Simulation summary

Compound & Symmetry & Method & Shortest Ti–X distance (X in the first shell) [Å] & Longest Ti bond length in the first coordination shell [Å] \\
\hline
Pb$_2$ZrTiO$_6$ & No. 8 & hybrid DFT (HSE06) & 1.809 & 1.962 \\
Ti$_2$HgCl$_4$ & No. 12 & r2SCAN+D3(BJ) & 2.431 & 2.778 \\